DFT results

Formula	System	Functional	Remark	Result
amorphous InGaZnO4	In atom (with a share of the trapped electrons; neighbours O at 2.12, 2.15 and 2.19 Å; nearest metal Zn at 2.63 Å; 3.6 Å from the defect) at interstitial H (charge -1; as a hydroxyl; nearest metals Ga at 2.2 Å, Zn at 2.4 Å, Ga at 2.4 Å, In at 2.9 Å and Ga at 3.0 Å)	r²SCAN	such values missed their lab check, which had only other elements; a learned potential made the glass; metals trap two of the electrons, and in HSE06 such forms are almost never as stable as charge +1; includes a lasting rearrangement of the glass	¹¹⁵In C_Q -238 MHz; electric-field-gradient (EFG) asymmetry η 0.27
α-cristobalite SiO₂(101) surface with 4.9 single silanol groups per nm²	band of the Si-O stretch of O bonded to Hf and Si (mixed with the bend of OH bonded to Hf and Si; one mode per cell) at the reacting site after the step O-HfCl3* + N2H4 → O-HfCl2(NHNH2)* + HCl (earlier: HfCl4 binds at O-H and loses Cl as HCl), slab model with a cell area of 1.6 nm²	r2SCAN+rVV10	the product may have lower forms	average interatomic distance in the bonds that stretch 1.609 angstrom; bond-projected interatomic force constant in Cartesian coordinates 25.6 eV/Å²; participation of the named motion in the band 38 %